Formula	Symmetry	Method	Density ρ [g/cc]	Energy above the lowest-energy combination of other phases [meV/atom]	Cohesive energy (E_coh) [eV per atom]
Na3LuO2F2	R-3m	DFT (r2SCAN)	5.15	2	4.88